Calculated properties

Q: What does collision-limit rate theory on PBE0-D3(BJ)//ωB97X-D3(BJ) give for the gas-phase ligand exchange Sc(Me-amd)Cp2 + AlH3 → ScHCp2 + AlH2(Me-amd) (Me-amd: N,N'-dimethylacetamidinate) (remark: not checked against measurements; no saddle was found, and the real rate may be far lower; one step's saddle wasn't found in DFT; the pair may be trapped as a complex)?
A: The base-10 logarithm of an upper limit to the limiting high-pressure rate constant k∞ in cm³ molecule⁻¹ s⁻¹ at 100 °C is -9.4, the base-10 logarithm of an upper limit to the limiting high-pressure rate constant k∞ in cm³ molecule⁻¹ s⁻¹ at 200 °C is -9.4, the base-10 logarithm of an upper limit to the limiting high-pressure rate constant k∞ in cm³ molecule⁻¹ s⁻¹ at 300 °C is -9.3 and the base-10 logarithm of an upper limit to the limiting high-pressure rate constant k∞ in cm³ molecule⁻¹ s⁻¹ at 400 °C is -9.3.

Q: What does collision-limit rate theory on PBE0-D3(BJ)//ωB97X-D3(BJ) give for the gas-phase protolysis Ni(tmeda)Cl2 + CH3CH(CH3)OH → Ni(CH3CH(CH3)O)(tmeda)Cl + HCl (tmeda: tetramethylethylenediamine) (remark: the same calculation in ωB97M-V missed its lab check on rates; no saddle was found, and the real rate may be far lower)?
A: The base-10 logarithm of an upper limit to the limiting high-pressure rate constant k∞ in cm³ molecule⁻¹ s⁻¹ at 100 °C is -25.5, the base-10 logarithm of an upper limit to the limiting high-pressure rate constant k∞ in cm³ molecule⁻¹ s⁻¹ at 200 °C is -22.6, the base-10 logarithm of an upper limit to the limiting high-pressure rate constant k∞ in cm³ molecule⁻¹ s⁻¹ at 300 °C is -20.7 and the base-10 logarithm of an upper limit to the limiting high-pressure rate constant k∞ in cm³ molecule⁻¹ s⁻¹ at 400 °C is -19.3.

Q: What does collision theory for hard spheres 5 Å across give for the gas-phase oxidative addition Ir(Me-amd)(CO) + SiH2Cl2 → IrH(Me-amd)(SiHCl2)(CO) (Me-amd: N,N'-dimethylacetamidinate) (remark: not checked against measurements; no saddle was found, and the real rate may be far lower; may be far slower at low pressure; a second search found a slower path, over a saddle)?
A: The base-10 logarithm of an upper limit to the limiting high-pressure rate constant k∞ in cm³ molecule⁻¹ s⁻¹ at 100 °C is -9.6, the base-10 logarithm of an upper limit to the limiting high-pressure rate constant k∞ in cm³ molecule⁻¹ s⁻¹ at 200 °C is -9.5, the base-10 logarithm of an upper limit to the limiting high-pressure rate constant k∞ in cm³ molecule⁻¹ s⁻¹ at 300 °C is -9.5 and the base-10 logarithm of an upper limit to the limiting high-pressure rate constant k∞ in cm³ molecule⁻¹ s⁻¹ at 400 °C is -9.5.

Task: estimate the collision-limit rate theory on PBE0-D3(BJ)//ωB97X-D3(BJ) result for the gas-phase ligand exchange Ni(tmeda)Cl2 + SiH3N(CH3)2 → Ni(N(CH3)2)(tmeda)Cl + SiH3Cl (tmeda: tetramethylethylenediamine) (remark: not checked against measurements; no saddle was found, and the real rate may be far lower).
Answer: base-10 logarithm of an upper limit to the limiting high-pressure rate constant k∞ in cm³ molecule⁻¹ s⁻¹ at 100 °C -25.2, base-10 logarithm of an upper limit to the limiting high-pressure rate constant k∞ in cm³ molecule⁻¹ s⁻¹ at 200 °C -22.0, base-10 logarithm of an upper limit to the limiting high-pressure rate constant k∞ in cm³ molecule⁻¹ s⁻¹ at 300 °C -19.9 and base-10 logarithm of an upper limit to the limiting high-pressure rate constant k∞ in cm³ molecule⁻¹ s⁻¹ at 400 °C -18.5

Q: What does collision-limit rate theory on r²SCAN-D4//ωB97X-D3(BJ) give for the homogeneous gas reaction in which HfH₃F and BH₃ swap ligands to yield HfH₄ and BH₂F (remark: not checked against measurements; no saddle was found, and the real rate may be far lower; the pair may be trapped as a complex)?
A: The base-10 logarithm of an upper limit to the limiting high-pressure rate constant k∞ in cm³ molecule⁻¹ s⁻¹ at 100 °C is -24.6, the base-10 logarithm of an upper limit to the limiting high-pressure rate constant k∞ in cm³ molecule⁻¹ s⁻¹ at 200 °C is -21.3, the base-10 logarithm of an upper limit to the limiting high-pressure rate constant k∞ in cm³ molecule⁻¹ s⁻¹ at 300 °C is -19.2 and the base-10 logarithm of an upper limit to the limiting high-pressure rate constant k∞ in cm³ molecule⁻¹ s⁻¹ at 400 °C is -17.7.

Q: What does collision-limit rate theory on ωB97M-V//ωB97X-D3(BJ) give for the gas-phase protolysis ZrH2F2 + H2 → ZrH3F + HF (remark: this method missed its lab check on rates; no saddle was found, and the real rate may be far lower)?
A: The base-10 logarithm of an upper limit to the limiting high-pressure rate constant k∞ in cm³ molecule⁻¹ s⁻¹ at 100 °C is -40.5, the base-10 logarithm of an upper limit to the limiting high-pressure rate constant k∞ in cm³ molecule⁻¹ s⁻¹ at 200 °C is -33.7, the base-10 logarithm of an upper limit to the limiting high-pressure rate constant k∞ in cm³ molecule⁻¹ s⁻¹ at 300 °C is -29.3 and the base-10 logarithm of an upper limit to the limiting high-pressure rate constant k∞ in cm³ molecule⁻¹ s⁻¹ at 400 °C is -26.2.

Q: What does collision-limit rate theory on PBE0-D3(BJ)//ωB97X-D3(BJ) give for the gas-phase protolysis ScCp2Cl + HI → ScCp2I + HCl (remark: the same calculation in ωB97M-V missed its lab check on rates; no saddle was found, and the real rate may be far lower)?
A: The base-10 logarithm of an upper limit to the limiting high-pressure rate constant k∞ in cm³ molecule⁻¹ s⁻¹ at 100 °C is -9.9, the base-10 logarithm of an upper limit to the limiting high-pressure rate constant k∞ in cm³ molecule⁻¹ s⁻¹ at 200 °C is -9.9, the base-10 logarithm of an upper limit to the limiting high-pressure rate constant k∞ in cm³ molecule⁻¹ s⁻¹ at 300 °C is -9.8 and the base-10 logarithm of an upper limit to the limiting high-pressure rate constant k∞ in cm³ molecule⁻¹ s⁻¹ at 400 °C is -9.8.

Q: What does collision-limit rate theory on PW6B95-D3(BJ)//ωB97X-D3(BJ) give for the gas-phase ligand exchange TaHBr4 + BH3 → TaH2Br3 + BH2Br (remark: not checked against measurements; no saddle was found, and the real rate may be far lower)?
A: The base-10 logarithm of an upper limit to the limiting high-pressure rate constant k∞ in cm³ molecule⁻¹ s⁻¹ at 100 °C is -16.2, the base-10 logarithm of an upper limit to the limiting high-pressure rate constant k∞ in cm³ molecule⁻¹ s⁻¹ at 200 °C is -14.5, the base-10 logarithm of an upper limit to the limiting high-pressure rate constant k∞ in cm³ molecule⁻¹ s⁻¹ at 300 °C is -13.4 and the base-10 logarithm of an upper limit to the limiting high-pressure rate constant k∞ in cm³ molecule⁻¹ s⁻¹ at 400 °C is -12.6.

Task: estimate the collision-limit rate theory on PW6B95-D3(BJ)//ωB97X-D3(BJ) result for the gas-phase ligand exchange ZrH3Cl + BH3 → ZrH4 + BH2Cl (remark: not checked against measurements; no saddle was found, and the real rate may be far lower; the pair may be trapped as a complex).
Answer: base-10 logarithm of an upper limit to the limiting high-pressure rate constant k∞ in cm³ molecule⁻¹ s⁻¹ at 100 °C -26.8, base-10 logarithm of an upper limit to the limiting high-pressure rate constant k∞ in cm³ molecule⁻¹ s⁻¹ at 200 °C -23.1, base-10 logarithm of an upper limit to the limiting high-pressure rate constant k∞ in cm³ molecule⁻¹ s⁻¹ at 300 °C -20.7 and base-10 logarithm of an upper limit to the limiting high-pressure rate constant k∞ in cm³ molecule⁻¹ s⁻¹ at 400 °C -19.0

Q: What does collision-limit rate theory on PBE0-D3(BJ)//ωB97X-D3(BJ) give for the protonolysis reaction ScBr₃ + (CH₃)₃CNH₂ → Sc((CH₃)₃CNH)Br₂ + HBr in the gas phase (remark: the same calculation in ωB97M-V missed its lab check on rates; no saddle was found, and the real rate may be far lower; the pair may be trapped as a complex)?
A: The base-10 logarithm of an upper limit to the limiting high-pressure rate constant k∞ in cm³ molecule⁻¹ s⁻¹ at 100 °C is -22.2, the base-10 logarithm of an upper limit to the limiting high-pressure rate constant k∞ in cm³ molecule⁻¹ s⁻¹ at 200 °C is -19.8, the base-10 logarithm of an upper limit to the limiting high-pressure rate constant k∞ in cm³ molecule⁻¹ s⁻¹ at 300 °C is -18.2 and the base-10 logarithm of an upper limit to the limiting high-pressure rate constant k∞ in cm³ molecule⁻¹ s⁻¹ at 400 °C is -17.1.

Task: estimate the collision-limit rate theory on PW6B95-D3(BJ)//ωB97X-D3(BJ) result for Sc(OH)₂Br + H₂O → Sc(OH)₃ + HBr (gas-phase protonolysis) (remark: the same calculation in ωB97M-V missed its lab check on rates; no saddle was found, and the real rate may be far lower; a structure keeps a stray imaginary mode).
Answer: base-10 logarithm of an upper limit to the limiting high-pressure rate constant k∞ in cm³ molecule⁻¹ s⁻¹ at 100 °C -17.1, base-10 logarithm of an upper limit to the limiting high-pressure rate constant k∞ in cm³ molecule⁻¹ s⁻¹ at 200 °C -15.4, base-10 logarithm of an upper limit to the limiting high-pressure rate constant k∞ in cm³ molecule⁻¹ s⁻¹ at 300 °C -14.3 and base-10 logarithm of an upper limit to the limiting high-pressure rate constant k∞ in cm³ molecule⁻¹ s⁻¹ at 400 °C -13.5

Q: What does collision-limit rate theory on r²SCAN-D4//ωB97X-D3(BJ) give for ReCl₅ + HCOOH → Re(HCOO)Cl₄ + HCl (gas-phase protonolysis) (remark: the same calculation in ωB97M-V missed its lab check on rates; no saddle was found, and the real rate may be far lower; strong spin-orbit coupling is left out)?
A: The base-10 logarithm of an upper limit to the limiting high-pressure rate constant k∞ in cm³ molecule⁻¹ s⁻¹ at 100 °C is -10.0, the base-10 logarithm of an upper limit to the limiting high-pressure rate constant k∞ in cm³ molecule⁻¹ s⁻¹ at 200 °C is -10.1, the base-10 logarithm of an upper limit to the limiting high-pressure rate constant k∞ in cm³ molecule⁻¹ s⁻¹ at 300 °C is -10.2 and the base-10 logarithm of an upper limit to the limiting high-pressure rate constant k∞ in cm³ molecule⁻¹ s⁻¹ at 400 °C is -10.2.

Q: What does collision-limit rate theory on r²SCAN-D4//ωB97X-D3(BJ) give for the gas-phase ligand exchange AlF3 + SnCl4 → AlClF2 + SnCl3F (remark: not checked against measurements; no saddle was found, and the real rate may be far lower)?
A: The base-10 logarithm of an upper limit to the limiting high-pressure rate constant k∞ in cm³ molecule⁻¹ s⁻¹ at 100 °C is -15.3, the base-10 logarithm of an upper limit to the limiting high-pressure rate constant k∞ in cm³ molecule⁻¹ s⁻¹ at 200 °C is -13.8, the base-10 logarithm of an upper limit to the limiting high-pressure rate constant k∞ in cm³ molecule⁻¹ s⁻¹ at 300 °C is -12.8 and the base-10 logarithm of an upper limit to the limiting high-pressure rate constant k∞ in cm³ molecule⁻¹ s⁻¹ at 400 °C is -12.0.

Q: What does collision theory for hard spheres 5 Å across give for the gas-phase oxidative addition Rh(EtCp) + SiH2Cl2 → RhH(SiHCl2)(EtCp) (remark: not checked against measurements; no saddle was found, and the real rate may be far lower; needs a change of spin, so may be far slower; may be far slower at low pressure)?
A: The log10 of the upper-bound rate coefficient in cm³/(molecule·s) at the high-pressure limit (HPL) for the singlet route at 100 °C is -9.6, the log10 of the upper-bound rate coefficient in cm³/(molecule·s) at the high-pressure limit (HPL) for the singlet route at 200 °C is -9.5, the log10 of the upper-bound rate coefficient in cm³/(molecule·s) at the high-pressure limit (HPL) for the singlet route at 300 °C is -9.5 and the log10 of the upper-bound rate coefficient in cm³/(molecule·s) at the high-pressure limit (HPL) for the singlet route at 400 °C is -9.4.

Task: estimate the collision theory for hard spheres 5 Å across result for the gas-phase ligand exchange ScCp3 + AlCl3 → ScCp2Cl + AlCpCl2 (remark: not checked against measurements; no saddle was found, and the real rate may be far lower).
Answer: base-10 logarithm of an upper limit to the limiting high-pressure rate constant k∞ in cm³ molecule⁻¹ s⁻¹ at 100 °C -9.6, base-10 logarithm of an upper limit to the limiting high-pressure rate constant k∞ in cm³ molecule⁻¹ s⁻¹ at 200 °C -9.6, base-10 logarithm of an upper limit to the limiting high-pressure rate constant k∞ in cm³ molecule⁻¹ s⁻¹ at 300 °C -9.5 and base-10 logarithm of an upper limit to the limiting high-pressure rate constant k∞ in cm³ molecule⁻¹ s⁻¹ at 400 °C -9.5

Task: estimate the collision-limit rate theory on PBE0-D3(BJ)//ωB97X-D3(BJ) result for the gas-phase protolysis Ti(NH2)3I + NH3 → Ti(NH2)4 + HI (remark: the same calculation in ωB97M-V missed its lab check on rates; no saddle was found, and the real rate may be far lower).
Answer: base-10 logarithm of an upper limit to the limiting high-pressure rate constant k∞ in cm³ molecule⁻¹ s⁻¹ at 100 °C -23.0, base-10 logarithm of an upper limit to the limiting high-pressure rate constant k∞ in cm³ molecule⁻¹ s⁻¹ at 200 °C -20.0, base-10 logarithm of an upper limit to the limiting high-pressure rate constant k∞ in cm³ molecule⁻¹ s⁻¹ at 300 °C -18.0 and base-10 logarithm of an upper limit to the limiting high-pressure rate constant k∞ in cm³ molecule⁻¹ s⁻¹ at 400 °C -16.6

Task: estimate the collision-limit rate theory on PBE0-D3(BJ)//ωB97X-D3(BJ) result for the gas-phase ligand exchange ScCp2Cl + GeH4 → ScHCp2 + GeH3Cl (remark: not checked against measurements; no saddle was found, and the real rate may be far lower).
Answer: base-10 logarithm of an upper limit to the limiting high-pressure rate constant k∞ in cm³ molecule⁻¹ s⁻¹ at 100 °C -30.0, base-10 logarithm of an upper limit to the limiting high-pressure rate constant k∞ in cm³ molecule⁻¹ s⁻¹ at 200 °C -25.5, base-10 logarithm of an upper limit to the limiting high-pressure rate constant k∞ in cm³ molecule⁻¹ s⁻¹ at 300 °C -22.5 and base-10 logarithm of an upper limit to the limiting high-pressure rate constant k∞ in cm³ molecule⁻¹ s⁻¹ at 400 °C -20.4

Task: estimate the collision-limit rate theory on PW6B95-D3(BJ)//ωB97X-D3(BJ) result for the gas-phase ligand exchange TaH(CH3)3Cl + BH3 → TaH2(CH3)3 + BH2Cl (remark: not checked against measurements; no saddle was found, and the real rate may be far lower; the pair may be trapped as a complex).
Answer: base-10 logarithm of an upper limit to the limiting high-pressure rate constant k∞ in cm³ molecule⁻¹ s⁻¹ at 100 °C -18.9, base-10 logarithm of an upper limit to the limiting high-pressure rate constant k∞ in cm³ molecule⁻¹ s⁻¹ at 200 °C -16.5, base-10 logarithm of an upper limit to the limiting high-pressure rate constant k∞ in cm³ molecule⁻¹ s⁻¹ at 300 °C -15.0 and base-10 logarithm of an upper limit to the limiting high-pressure rate constant k∞ in cm³ molecule⁻¹ s⁻¹ at 400 °C -13.9

Task: estimate the collision-limit rate theory on CCSD(T)//ωB97X-D3(BJ) result for the homogeneous gas reaction in which MoH₂Cl₃ and BH₃ swap ligands to yield MoH₃Cl₂ and BH₂Cl (remark: not checked against measurements; no saddle was found, and the real rate may be far lower; the pair may lose H2 instead).
Answer: base-10 logarithm of an upper limit to the limiting high-pressure rate constant k∞ in cm³ molecule⁻¹ s⁻¹ at 100 °C -9.8, base-10 logarithm of an upper limit to the limiting high-pressure rate constant k∞ in cm³ molecule⁻¹ s⁻¹ at 200 °C -9.7, base-10 logarithm of an upper limit to the limiting high-pressure rate constant k∞ in cm³ molecule⁻¹ s⁻¹ at 300 °C -9.6 and base-10 logarithm of an upper limit to the limiting high-pressure rate constant k∞ in cm³ molecule⁻¹ s⁻¹ at 400 °C -9.5

Task: estimate the collision-limit rate theory on ωB97M-V//ωB97X-D3(BJ) result for the gas-phase protolysis YCl3 + CH3OH → Y(CH3O)Cl2 + HCl (remark: this method missed its lab check on rates; no saddle was found, and the real rate may be far lower; the pair may be trapped as a complex).
Answer: base-10 logarithm of an upper limit to the limiting high-pressure rate constant k∞ in cm³ molecule⁻¹ s⁻¹ at 100 °C -13.5, base-10 logarithm of an upper limit to the limiting high-pressure rate constant k∞ in cm³ molecule⁻¹ s⁻¹ at 200 °C -12.6, base-10 logarithm of an upper limit to the limiting high-pressure rate constant k∞ in cm³ molecule⁻¹ s⁻¹ at 300 °C -12.0 and base-10 logarithm of an upper limit to the limiting high-pressure rate constant k∞ in cm³ molecule⁻¹ s⁻¹ at 400 °C -11.6

Q: What does collision-limit rate theory on PBE0-D3(BJ)//ωB97X-D3(BJ) give for the homogeneous gas reaction in which WH₃Br₂ and BH₃ swap ligands to yield WH₄Br and BH₂Br (remark: not checked against measurements; no saddle was found, and the real rate may be far lower; one step's saddle wasn't found in DFT; the pair may be trapped as a complex; strong spin-orbit coupling is left out)?
A: The base-10 logarithm of an upper limit to the limiting high-pressure rate constant k∞ in cm³ molecule⁻¹ s⁻¹ at 100 °C is -17.9, the base-10 logarithm of an upper limit to the limiting high-pressure rate constant k∞ in cm³ molecule⁻¹ s⁻¹ at 200 °C is -15.8, the base-10 logarithm of an upper limit to the limiting high-pressure rate constant k∞ in cm³ molecule⁻¹ s⁻¹ at 300 °C is -14.4 and the base-10 logarithm of an upper limit to the limiting high-pressure rate constant k∞ in cm³ molecule⁻¹ s⁻¹ at 400 °C is -13.5.

Task: estimate the collision-limit rate theory on PW6B95-D3(BJ)//ωB97X-D3(BJ) result for the gas-phase protolysis TiHF3 + H2 → TiH2F2 + HF (remark: the same calculation in ωB97M-V missed its lab check on rates; no saddle was found, and the real rate may be far lower).
Answer: base-10 logarithm of an upper limit to the limiting high-pressure rate constant k∞ in cm³ molecule⁻¹ s⁻¹ at 100 °C -36.9, base-10 logarithm of an upper limit to the limiting high-pressure rate constant k∞ in cm³ molecule⁻¹ s⁻¹ at 200 °C -30.7, base-10 logarithm of an upper limit to the limiting high-pressure rate constant k∞ in cm³ molecule⁻¹ s⁻¹ at 300 °C -26.7 and base-10 logarithm of an upper limit to the limiting high-pressure rate constant k∞ in cm³ molecule⁻¹ s⁻¹ at 400 °C -23.9

Task: estimate the collision-limit rate theory on PW6B95-D3(BJ)//ωB97X-D3(BJ) result for the homogeneous gas reaction in which InH₂Cl and BH₃ swap ligands to yield InH₃ and BH₂Cl (remark: not checked against measurements; no saddle was found, and the real rate may be far lower).
Answer: base-10 logarithm of an upper limit to the limiting high-pressure rate constant k∞ in cm³ molecule⁻¹ s⁻¹ at 100 °C -13.0, base-10 logarithm of an upper limit to the limiting high-pressure rate constant k∞ in cm³ molecule⁻¹ s⁻¹ at 200 °C -12.2, base-10 logarithm of an upper limit to the limiting high-pressure rate constant k∞ in cm³ molecule⁻¹ s⁻¹ at 300 °C -11.7 and base-10 logarithm of an upper limit to the limiting high-pressure rate constant k∞ in cm³ molecule⁻¹ s⁻¹ at 400 °C -11.3

Q: What does collision-limit rate theory on r²SCAN-D4//ωB97X-D3(BJ) give for Zr(NH₂)₂F₂ + NH₃ → Zr(NH₂)₃F + HF (gas-phase protonolysis) (remark: the same calculation in ωB97M-V missed its lab check on rates; no saddle was found, and the real rate may be far lower)?
A: The base-10 logarithm of an upper limit to the limiting high-pressure rate constant k∞ in cm³ molecule⁻¹ s⁻¹ at 100 °C is -26.7, the base-10 logarithm of an upper limit to the limiting high-pressure rate constant k∞ in cm³ molecule⁻¹ s⁻¹ at 200 °C is -23.0, the base-10 logarithm of an upper limit to the limiting high-pressure rate constant k∞ in cm³ molecule⁻¹ s⁻¹ at 300 °C is -20.6 and the base-10 logarithm of an upper limit to the limiting high-pressure rate constant k∞ in cm³ molecule⁻¹ s⁻¹ at 400 °C is -18.9.